Task: estimate the r²SCAN on HSE06 geometries result for a zirconium-for-aluminum substitution adjacent to a nitrogen interstitial (Zr_Al–N_i) in wurtzite AlN [P63mc, hexagonal] (charge +1, spin 1/2, about C1 symmetry, nucleus: Al with 4 N at 1.85 to 1.87 Å, 2.7 Å from the atom with the most spin) (remark: the isotropic part lacks core polarization).
Answer: ²⁷Al isotropic hyperfine coupling constant 62.9 MHz and axial part b of the aluminum-27 hyperfine interaction (A∥ = A_iso + 2b) 7.34 MHz

Task: estimate the r2SCAN meta-GGA result for C-for-O substitution with extra H near the interface of a-SiO2 capping a-InGaZnO4 (model 2) (6.6 Å into the a-InGaZnO4 from interface 1) (remark: one site in one model; includes a wider rearrangement of the stack; an unsure charge correction; the passivant doesn't stay bonded at the defect; binding against interstitial H probably comes from the glass's unlike sites, not an attraction; its depth differs with its charge; not checked against measurements).
Answer: H binding energy relative to interstitial H 5.0 Å into a-InGaZnO4, positive if bound, E_F at midgap of a-InGaZnO4 0.47 eV

Q: What does RPBE on rescaled r²SCAN geometries give for cleavage on the (0001) plane of AlTi2C [P63/mmc, hexagonal] (MAX phase, fracture between planes separated by 2.28 Å, exposing Ti on one face and Al on the other) (remark: not checked against measurements)?
A: The relaxed work of separation W_sep in the 1×1 surface cell (both surfaces combined) is 3.50 J/m², the sum of the unrelaxed surface energies of the two cleavage faces (γ_1 + γ_2) is 3.52 J/m² and the peak cohesive stress in unrelaxed cleavage, approximated by the stress at r2SCAN's peak-stress opening is 23.6 GPa.

Q: What does r²SCAN+rVV10//rev-vdW-DF2 give for the reaction Al(N(CH3)2)3Cl* → Al(N(CH3)2)3* + Cl* on Al/Cu-terminated θ-CuAl2(101) (remark: the same calculation in rev-vdW-DF2 missed its lab check; the surface itself rearranges)?
A: The activation energy from the adsorbed reactant is 0.82 eV.

Q: What does HSE06 hybrid DFT give for a tin-for-sulfur substitution (Sn_S) in ordered ZnSe0.25S0.75 [P-43m, cubic] (ordered alloy)?
A: The luminescence band width at 300 K for capture of an electron by the defect with charge +1 is 0.41 eV.

Task: estimate the HISS result for Si-site Al near the boundary between SiO2 and polar-face 4H-SiC (1.3 Å into the amorphous SiO2 from interface 2, the C face, (000-1), of 4H-SiC against SiO2, at a site bonded to 1 C + 3 O) (remark: one site in one model; the same calculation in HSE06 missed its lab check).
Answer: defect level (+1/0) above E_V of 4H-SiC 0.37 eV and defect level (0/-1) above E_V of 4H-SiC 0.67 eV

Task: estimate the ωB97M-V/SMD//B3LYP-D4 result for the first transition state in the aqueous oxidation of the Si-Si bond of SiH(SiH3)(OH)-SiH3 (a cluster model of silicon) by H2SO5 (3 further explicit waters, etchant at 1 mol/L, its parts already together, multistep oxidation; at this point: Si-O forms and H transfer).
Answer: Wiberg bond index of the Si–Si bond to the leaving group 0.96, central Si atomic charge (IAO) 0.67 e, IAO charge q(Si) of the leaving atom 0.38 e and Wiberg bond index of the forming Si–O bond 0.25

Task: estimate the HSE06 + one-dimensional multiphonon theory result for a vanadium-for-gallium substitution in monoclinic Ga2O3 (at the Ga site with 6 O neighbors (average distance 2.00 Å), spin moment 0 μB in the +2 charge state and 1 μB in the +1 charge state, with the +2 charge state in a metastable structure) (remark: the host also self-traps holes; other routes probably dominate; the repulsion is overstated; such values missed their lab check badly, and real capture can be far faster).
Answer: hole capture cross-section σ_p at 300 K via direct multiphonon emission, defect charge q = +1 before capture 1e-21 cm², hole capture cross-section σ_p at 150 K via direct multiphonon emission, defect charge q = +1 before capture 4.1e-23 cm², hole capture cross-section σ_p at 450 K via direct multiphonon emission, defect charge q = +1 before capture 4.4e-21 cm², direct multiphonon rate coefficient for hole capture at T = 300 K into the defect with initial charge q = +1 6.3e-15 cm³/s and activation energy of the hole capture cross section near 300 K for charge state +1 0.10 eV

Q: What does RPBE ΔSCF on r²SCAN+rVV10 geometries give for a Ru atom (in C7H9Ru; bonded to 5 C, and to 3 Ru of the surface) of the adsorbed product of the step Ru(EtCp)2 → Ru(EtCp)* + EtCp* on adsorbate-free Ru (0001) facet (adsorbate coverage of 0.99 per nm²) (remark: not checked against measurements; the product may have lower forms; less sure for a transition metal in a compound)?
A: The core-level Ru 3d5/2 binding-energy shift (relative to Ru bonded to 10 C in gaseous Ru(EtCp)2, after adding the adsorbate-free surface's work function) is -0.75 eV.

Q: What does PBEsol on r²SCAN+rVV10 geometries give for Ta in place of Hf paired with N in place of O at the 180° domain wall on (100) in polar orthorhombic (Pca21) HfO2 (with the tetragonal pattern reversed and the polar layers in register, charge 0, defect at (0, 0, 0) and (0.25, -0.25, 0.25) of the non-polar parent's cell, 3-fold O site, one defect per 51 Å² of wall, wall moving with oxygen crossing the cation plane) (remark: not checked against measurements; the wall slides freely from some places)?
A: The overall barrier to wall passage through the defect, lower-barrier direction is 0.287 eV and the overall energy barrier for the domain wall to pass the defect, harder direction is 0.331 eV.

Q: What does r2SCAN meta-GGA give for Br_i diffusion in Ti2N [P42/mnm, tetragonal] (Br adjacent to 6 Ti and 3 N at the highest saddle of the three-dimensional diffusion path, with host N shifted out of lattice positions)?
A: The smallest ħω of the three localized Br modes in a rigid host lattice is 19 meV, the energy quantum of the second-highest of the three localised bromine vibrations with the host held fixed is 29 meV and the highest vibrational mode energy ħω of Br (host atoms fixed) is 38 meV.

Task: estimate the DFT (PBEsol) result for the band of the bend of OH bonded to Si (mixed with the Si-O stretch of OH bonded to Si; motion of the slab's own bonds; the lower in wavenumber of 2 such; one mode per cell) at the reacting site before the step O-SiMe3* + HfCl4 → O-HfCl3* + SiMe3Cl (earlier: SiMe3(NMe2) binds at O-H and loses NMe2 as HNMe2) on hydroxylated α-cristobalite SiO2(101) (single silanols, 4.9 OH/nm²) (cell area 1.6 nm²) (remark: not checked against measurements).
Answer: IR intensity per cell with the field normal to the surface 6.7 km/mol

Task: estimate the DD-r²SCAN result for a gallium-for-indium substitution adjacent to an oxygen interstitial (Ga_In–O_i) in bixbyite In2O3 (lowest formation energy configuration for each q) (remark: not checked against measurements).
Answer: Ω_rel for q = +1 with E_F at the valence-band maximum 1.1 Å3 and relaxation volume at charge +1, Fermi level at the bottom of the conduction band 6.8 Å3

Task: estimate the optB88-vdW//rev-vdW-DF2 result for cyclo[CH(SiCl3)CHCHCHCH] on the Si/Ti-terminated C54 TiSi2(131) surface (a < b < c setting) (remark: the same calculation in rev-vdW-DF2 missed its lab check; some starts fell apart, so it may be short-lived).
Answer: adsorption energy E_ads (negative = bound) -1.90 eV and formation energy with HCl(g), SiH4(g), CH4(g) and H2(g) as reference species 1.42 eV

Task: estimate the r²SCAN on r²SCAN+rVV10 geometries result for a surface Ti atom (bonded to 4 O and F, and to I of the adsorbate; 1.7 Å below the adsorbate-free surface's top heavy atom) beside reacted SiH2I2 (split into FH2ISi (with F from the slab, with no bond to the surface) and I (on Ti)) on anatase TiO2(101) fluorinated to 5.2 terminal and 5.2 bridging F per nm² (adsorbate coverage of 0.86 per nm²) (remark: other products may be lower; less sure, as electrons probably drifted into a level that the hole pulls down).
Answer: Ti Bader charge (core-hole state, incl. hole charge) 1.93 e

Q: What does r2SCAN meta-GGA give for TiBaO3 [P4mm, tetragonal] (tetragonal perovskite, uniaxial tension along [101], other stresses relaxed) (remark: in r2SCAN the structure is unstable, or nearly so, even before it's strained)?
A: The interatomic distance of the most elongated Ti-O neighbor pair at 7.5% strain in tension is 2.441 Å, the interatomic distance of the most elongated Ti-O neighbor pair at 10% strain in tension is 2.523 Å and the interatomic distance of the most elongated Ti-O neighbor pair at 12.5% strain in tension is 2.641 Å.

Q: What does optB88-vdW//rev-vdW-DF2 give for the reaction Ni(CH3N(CH3)CH2C(CH3)O)(dmap)* → Ni(dmap)* + CH3N(CH3)CH2C(CH3)O* on Al-terminated Ni2Al3(10-11) (dmap: 1-dimethylamino-2-propoxide) (remark: the same calculation in rev-vdW-DF2 missed its lab check; a bond is so stretched that an adsorbate may be little more than its pieces)?
A: The activation energy from the adsorbed reactant is 0.91 eV.

Q: What does HSE06 ΔSCF on r²SCAN+rVV10 geometries give for a C atom (in C6H18N3Zr; bonded to 3 H and N; one of 6 alike) of the adsorbed product of the step Zr(NMe2)4 → Zr(NMe2)3* + NMe2* on bare wurtzite ZnO(10-10) surface (adsorbate coverage of 0.75 per nm²) (remark: not checked against measurements; the product may have lower forms)?
A: The shift in C 1s binding energy from C bonded to 3 H and N in gas-phase Zr(NMe2)4 (mean over 8 atoms) is 0.37 eV.

Task: estimate the harmonic transition-state theory on RPBE//rev-vdW-DF2 result for the splitting of surface-bound Ti(CH3)Cl3 into adsorbed Ti(CH3)Cl2 and one chlorine adatom on the aluminum-terminated (110) face of Al3Ti precovered with 17.1 hydrogen atoms per square nanometer (surface cell area 1.4 nm²) (remark: the search may have missed a lower arrangement of the layer; may be too fast, as any rise to the separated fragments isn't counted).
Answer: log10 of the rate constant of the forward reaction in s⁻¹ at 200 °C 9.6, log10 of the rate constant of the forward reaction in s⁻¹ at 300 °C 10.0 and log10 of the rate constant of the forward reaction in s⁻¹ at 400 °C 10.4

Q: What does r2SCAN meta-GGA give for Cl trapped at a vacancy of Zr in ZrB2 [P6/mmm, hexagonal] (Cl adjacent to 4 B and 2 Zr)?
A: The smallest ħω of the three localized Cl modes in a rigid host lattice is 33 meV, the energy quantum of the second-highest of the three localised chlorine vibrations with the host held fixed is 34 meV and the highest vibrational mode energy ħω of Cl (host atoms fixed) is 39 meV.

Q: What does harmonic transition-state theory on optB88-vdW//rev-vdW-DF2 give for the surface reaction H2O* → OH* + H* on the (111) face of iridium at an initial methylcyclopentadienyl (MeCp) coverage of 1.9 nm⁻² (surface cell area 1.61 nm²) (remark: the same calculation in rev-vdW-DF2 missed its lab check on clean surfaces' barriers)?
A: The log10 of the rate constant of the forward reaction in s⁻¹ at 200 °C is 4.7, the log10 of the rate constant of the forward reaction in s⁻¹ at 300 °C is 5.7, the log10 of the rate constant of the forward reaction in s⁻¹ at 400 °C is 6.5 and the log10 of the reverse rate constant in s⁻¹ at 300 °C, per site at unit coverages is 7.6.

Q: What does r2SCAN meta-GGA give for an ordered alloy with Hf on 1 of 8 Ti sites in TiN [Fm-3m] (neutral Ti7HfN8 cell of symmetry Fm-3m)?
A: The mean lattice parameter ⟨a⟩ (host-cell basis) is 4.276 Å.

Task: estimate the ωB97M-V//ωB97X-D3(BJ) result for the gas-phase dissociation VPhCl3⁻ → VPhCl2⁻ + Cl (remark: not checked against measurements; far from the other functionals).
Answer: ΔE_diss(0 K) 4.31 eV

Task: estimate the BEEF-vdW on rescaled rev-vdW-DF2 geometries result for N diffusing outward at the Mo/Si-terminated (110) surface of MoSi2 in its tetragonal form (5 N adatoms per cell (9.3 per nm²), the least tightly bound one going from its lowest-energy absorbed state 2.15–4.3 Å deep to the lowest-energy one up to 2.15 Å deep, the rest staying on the surface) (remark: not checked against measurements; the layer reconstructs the surface, and other reconstructions may be lower).
Answer: overall barrier height excluding zero-point energy 0.78 eV

Task: estimate the ωB97M-V/C-PCM//B3LYP-D4 result for OH⁻-induced splitting of the Ti–N bond in the oxidized titanium nitride surface model Ti(OH)3-NHTi(OH)3 under aqueous conditions (with 3 extra water molecules treated explicitly, 1 mol L⁻¹ etchant, via hydrolysis) (remark: this method missed its lab check; the change with temperature is unreliable; the metal has fewer neighbors than in many solids, so may react far more easily than its film; the metal may hold too few waters; ωB97M-V's barriers on metals are below measured ones; forms with a further bridge, which can be much lower, were left out).
Answer: per-bond log10 TST rate (rate in s⁻¹) for 1 M etchant at T = 80 °C 11.5

Q: What does G0W0@ωB97X-D3(BJ)//ωB97X-D3(BJ) give for gaseous VOF (name: fluorooxovanadium) (remark: not checked against measurements)?
A: The binding energy of occupied level 7 counted down from the HOMO, degenerate levels counted once is 34.8 eV.

Q: What does optB88-vdW//rev-vdW-DF2 give for an adlayer of AlCl on Al/Cu-terminated η2-CuAl(001) (axes b < c < a) (surface cell area 1.23 nm²) (remark: not checked against measurements)?
A: The ΔE_ads per adsorbate (mean, 0.8 nm^-2, negative = exothermic) is -1.91 eV, the ΔE_ads per adsorbate (mean, 1.6 nm^-2, negative = exothermic) is -1.99 eV, the ΔE_ads per adsorbate (mean, 2.4 nm^-2, negative = exothermic) is -1.98 eV, the ΔE_ads per adsorbate (mean, 3.2 nm^-2, negative = exothermic) is -2.00 eV, the ΔE_ads per adsorbate (mean, 4.1 nm^-2, negative = exothermic) is -2.02 eV and the ΔE_ads per adsorbate (mean, 5.7 nm^-2, negative = exothermic) is -1.99 eV.

Task: estimate the PBEsol ΔSCF on HSE06 geometries result for a Hf atom (bonded to 6 O at 2.01 to 2.72 Å and 1 F at 2.11 Å; bonded to the added F; 0.8 Å into the orthorhombic Hf0.5Zr0.5O2 from the interface) at an O vacancy with added F (charge -1; 0.7 Å into the orthorhombic Hf0.5Zr0.5O2 from the interface) in a stack of orthorhombic Hf0.5Zr0.5O2(100) on amorphous SiO2 (remark: atoms' shifts narrowly missed their lab check; one small model of the interface; the alloy is an ordered stand-in; the frozen core made Hf's shifts 21% too large in test molecules).
Answer: Hf 4f core-level shift (CLS) referenced to the same atom in the defect-free cell -0.35 eV, Hf 4f chemical shift due to initial-state effects, relative to the same atom in the defect-free system 0.27 eV and final-state (screening) contribution to the Hf 4f binding energy shift relative to the same atom in the defect-free structure -0.62 eV

Q: What does HSE06 hybrid DFT give for amorphous indium gallium oxide (1:1 In:Ga) with one O replaced by Cl (remark: a learned potential made the glass; not checked against measurements)?
A: The width (standard deviation) of the distribution over sites of V_O filling energies (from half a molecule of Cl2, charge going from +2 to +1, E_F = E_CBM) is 0.63 eV.

Q: What does HSE06 hybrid DFT give for a magnesium-for-zirconium substitution adjacent to a nitrogen-for-oxygen substitution (Mg_Zr–N_O) in monoclinic ZrO2 [P21/c, monoclinic] (charge +2, spin 1/2, on the O site with 3 Zr at a mean 2.09 Å, about C1 symmetry, nucleus: Zr with 7 O at 2.09 to 2.28 Å, 3.31 Å from the atom with the most spin)?
A: The ⁹¹Zr quadrupole coupling constant C_Q is -45.1 MHz, the asymmetry parameter η is 0.47, the ∫(ρ↑ − ρ↓) dV over the atom's Voronoi cell is 0.011 electrons, the N_s↑ − N_s↓ in the atom's PAW sphere is 0.002 electrons, the atomic p spin population ρ_p (PAW sphere) is 0.001 electrons and the integrated d spin density inside the atomic PAW sphere is 0.006 electrons.

Q: What does RPBE//r²SCAN+rVV10 give for the reaction RuCp2 → Ru(C5H5)* + C5H5* (dissociative adsorption) on Rh(111) surface, no adsorbates or surface termination groups (0.99 nm² surface cell) (remark: r2SCAN+rVV10 missed its lab check on barriers; a barrierless path may exist; a higher saddle may lie on the way; a lower path may exist; crowded by its periodic images; its electronic state is in doubt; r2SCAN+rVV10's magnetism here may be an artefact; the saddle covers only a later part of the step; the saddle covers only part of the step; the saddle may be that of another motion)?
A: The E_a,rev is 0.93 eV.

Task: estimate the transition-state theory on r²SCAN+rVV10 result for one Ar atom in amorphous Hf2Si2O5N2 (at one cell's bottleneck, in a ring of 1 Hf, 5 Si, 4 N and 2 O atoms, centred 2.06 Å from the nearest atom of the undisturbed glass, closest contact Ar to O 2.43 Å) (remark: not checked against measurements; a learned potential made the glass; uncertain by an order of magnitude or more; a real film may be far more permeable).
Answer: log10 of that cell's dilute-gas permeability in mol/(m s Pa) at 25 °C -66.5, log10 of that cell's dilute-gas permeability in mol/(m s Pa) at 200 °C -47.3, log10 of that cell's dilute-gas permeability in mol/(m s Pa) at 400 °C -37.5 and log10 of that cell's dilute-gas permeability in mol/(m s Pa) at 900 °C -27.7